Computed values

formula	space group	case	method	remark	result
rutile SnO₂	-	Ca replacing Sn, μ_tot(q = +2) = 2 μB, μ_tot(q = +1) = 3 μB, q = +2 in a metastable atomic configuration	DFT-HSE06	may be a broken-symmetry spin state; the spin is unsure; one charge would lose its carrier to a band	ΔQ in the one-dimensional configuration coordinate diagram (+2/+1) 3.06 amu^½ Å; maximum displacement of any atom between the q = +2 and q = +1 geometries 0.15 Å
As1 Ga1	-	Cu replacing Ga, total magnetic moment 1 μB for q = -1 and 0 μB for q = -2	HISS	-	ΔQ in the one-dimensional configuration coordinate diagram (-1/-2) 1.98 amu^½ Å; maximum displacement of any atom between the q = -1 and q = -2 geometries 0.07 Å
monoclinic ZrO2	P21/c	Pt on Zr's site, net spin 0 μB at charge -2 and 1 μB at charge -3	HISS	one charge is never the lowest (negative U)	ΔQ in the one-dimensional configuration coordinate diagram (-2/-3) 2.49 amu^½ Å; maximum displacement of any atom between the q = -2 and q = -3 geometries 0.32 Å
4H-SiC	-	complex formed by As replacing Si and vanadium replacing Si, hk configuration on Si sites, total magnetic moment 0 μ_B for q = +2 and 1 μ_B for q = +1	HISS	the pair isn't bound at some charges	ΔQ in the one-dimensional configuration coordinate diagram (+2/+1) 0.66 amu^½ Å; maximum displacement of any atom between the q = +2 and q = +1 geometries 0.07 Å
Al1 N1	-	complex formed by Sc replacing Al and a missing Al atom, total magnetic moment 2 μB for q = -1 and 1 μB for q = -2	DD-r2SCAN	-	ΔQ in the one-dimensional configuration coordinate diagram (-1/-2) 1.30 amu^½ Å; maximum displacement of any atom between the q = -1 and q = -2 geometries 0.15 Å
near-interface oxygen interstitial in a-HfO₂/ML-MoS₂	-	0.1 Å into the monolayer MoS2 from interface 1, bonded to 1 S at charge 0, bonded to 1 H + 1 Hf at charge -2	HSE06+D3(BJ)	one site in one model; a metastable level; the defect moves or rebonds away from this site; this method missed its lab check; includes rebonding	ΔQ = (Σ mi ΔR_i²)^½ between charge states -1 and -2 9.4 amu^½ Å
Ga1 N1	-	complex formed by Cd replacing Ga and Cd replacing Ga, total magnetic moment 3 μB for q = +1 and 2 μB for q = 0	DFT-r2SCAN	the spin is unsure; one charge would lose its carrier to a band	ΔQ in the one-dimensional configuration coordinate diagram (+1/0) 0.57 amu^½ Å; maximum displacement of any atom between the q = +1 and q = 0 geometries 0.03 Å
Ga1 P1	-	Ag replacing Ga, total magnetic moment 1 μB for q = -1 and 0 μB for q = -2	HISS	-	ΔQ in the one-dimensional configuration coordinate diagram (-1/-2) 1.78 amu^½ Å; maximum displacement of any atom between the q = -1 and q = -2 geometries 0.07 Å
corundum (Al₂O₃)	-	In replacing Al, total magnetic moment 1 μB for q = +1 and 0 μB for q = 0	DFT-HSE06	-	ΔQ in the one-dimensional configuration coordinate diagram (+1/0) 1.48 amu^½ Å; maximum displacement of any atom between the q = +1 and q = 0 geometries 0.17 Å
CuAu-I ordered InGaAs2	P-4m2	Ag on Ga's site, net spin 0 μB at charge 0 and 1 μB at charge -1	DFT-r2SCAN	the spin is unsure	ΔQ in the one-dimensional configuration coordinate diagram (0/-1) 1.16 amu^½ Å; maximum displacement of any atom between the q = 0 and q = -1 geometries 0.03 Å
O1 Zn1	-	vanadium replacing Zn, total magnetic moment 0 μB for q = +3 and 1 μB for q = +2	DFT-HSE06	-	ΔQ in the one-dimensional configuration coordinate diagram (+3/+2) 2.25 amu^½ Å; maximum displacement of any atom between the q = +3 and q = +2 geometries 0.10 Å
rutile (TiO₂)	-	Hg replacing Ti, total magnetic moment 1 μB for q = -1 and 0 μB for q = -2	DD-r2SCAN	one charge is never the lowest (negative U); depends on the cell's size	ΔQ in the one-dimensional configuration coordinate diagram (-1/-2) 2.43 amu^½ Å; maximum displacement of any atom between the q = -1 and q = -2 geometries 0.16 Å
Ga1 In1 O4 Zn1	P2/m, no. 10	complex formed by Ga on the Zn site and a missing Zn atom, cation-ordered cell, M = 1 μB at charge +2, M = 0 μB at charge +1	DFT-r2SCAN	one charge is never the lowest (negative U)	ΔQ in the one-dimensional configuration coordinate diagram (+2/+1) 3.36 amu^½ Å; maximum displacement of any atom between the q = +2 and q = +1 geometries 0.31 Å
Si	-	complex formed by Al at a substitutional site and S at a substitutional site, total magnetic moment 0 μB for q = +1 and 1 μB for q = 0	DD-r2SCAN	-	ΔQ in the one-dimensional configuration coordinate diagram (+1/0) 2.24 amu^½ Å; maximum displacement of any atom between the q = +1 and q = 0 geometries 0.24 Å
c-BN	-	B on the N site, total magnetic moment 0 μB for q = +2 and 1 μB for q = +1	DD-r2SCAN	the spin is unsure	ΔQ in the one-dimensional configuration coordinate diagram (+2/+1) 0.93 amu^½ Å; maximum displacement of any atom between the q = +2 and q = +1 geometries 0.21 Å
an O vacancy near the interface of amorphous Al2O3 on monolayer MoS2	-	3.7 Å into the amorphous Al2O3 from interface 1, at a site bonded to 3 Al	HSE06+D3(BJ)	one site in one model; one charge is only metastable; includes a wider rearrangement of the stack; the defect moves or rebonds away from this site; not converged with the cell's size; a lower structure may be missing; this method missed its lab check; includes rebonding	ΔQ = (Σ mi ΔR_i²)^½ between charge states +2 and 0 15.0 amu^½ Å